Simulation summary

Formula  Symmetry  Theory  Remark  Highest zone-center phonon [cm⁻¹]
wurtzite AlP  P63mc  RPBE+D3  without LO-TO splitting  433
Ni2Si  I4/mmm  GGA-PBE  without LO-TO splitting  398
Hf2O8SiTi  Cmm2  GGA-PBEsol  without LO-TO splitting  831
H6K2Pt  Fm-3m  GGA-PBE  without LO-TO splitting  2082